Simulation summary

orthorhombic gadolinium scandate (under biaxial strain of +3% in the (001) plane) was studied in HSEsol, where its largest spin moment on one atom equals 6.859 μB.